Computed values

1. C14H14CdN2O5S2 in C2/c: HSE calculated band gap 4.16 eV
2. Rb2HgPtBr6 in Fm-3m: HSE calculated band gap 0.00 eV
3. NbV2O7 in Pa-3: HSE calculated band gap 0.18 eV
4. PrNpO4 in R-3m: HSE (remark: 4f levels left out) calculated band gap 2.34 eV
5. Cs2Pu2Cl7 in Cmmm: HSE calculated band gap 0.00 eV
6. SrPtGeO5 in C2/c: HSE calculated band gap 1.78 eV
7. Sr2Pd4ZnGa3 in P-4m2: r²SCAN calculated band gap 0.00 eV
8. Zr5AuZn4 in P4/mmm: r²SCAN calculated band gap 0.00 eV
9. hafnium oxysulfide in P213: r²SCAN calculated band gap 3.29 eV
10. SrSiO3 in Pm-3m: r²SCAN calculated band gap 3.77 eV
11. silver(I) hexafluoroantimonate in R-3: r²SCAN calculated band gap 2.33 eV
12. SrIn(BO3)2 in R-3: HSE calculated band gap 0.00 eV
13. ScHf2NbC4 in P2/m: HSE calculated band gap 0.00 eV
14. SrTi4N6 in Cmcm: HSE calculated band gap 1.16 eV
15. Rb2TeS4 in C2/m: HSE calculated band gap 2.36 eV
16. C13H18O6 in C2: HSE calculated band gap 4.66 eV
17. HgCdTe2 in P-4m2: GW (G0W0 from r2SCAN) calculated band gap 0.73 eV
18. KMn4(PO4)3 in Pnma: HSE calculated band gap 4.42 eV
19. TlDyCdCl6 in P-31c: HSE (remark: 4f levels left out) calculated band gap 4.67 eV
20. C13H12F3IN2 in P-1: HSE calculated band gap 4.38 eV
21. Ba8SbP3I4 in R-3m: r2SCAN+rVV10 calculated band gap 1.28 eV
22. Ce4OS6 in P63mc: HSE calculated band gap 0.00 eV
23. Cm2SiI2 in P-3m1: r2SCAN+rVV10 calculated band gap 0.00 eV
24. NaNbO2 in P63/mmc: GW (G0W0 from r2SCAN) calculated band gap 2.33 eV
25. TaBS in R-3m: HSE calculated band gap 0.00 eV
26. La2Pd2Pt4P in I4/mmm: r²SCAN calculated band gap 0.00 eV
27. RbNaMoS4 in P21/m: r2SCAN+rVV10 calculated band gap 1.57 eV
28. C8H6O4S2W in P-1: HSE calculated band gap 2.53 eV
29. Rh2AuZn9 in P4/mmm: r²SCAN calculated band gap 0.00 eV
30. Na3MgIr2O6 in C2/m: HSE calculated band gap 1.58 eV
31. Ba2UF8 in I4/mmm: HSE calculated band gap 3.53 eV
32. trisodium orthonitrate in Pbca: HSE calculated band gap 5.91 eV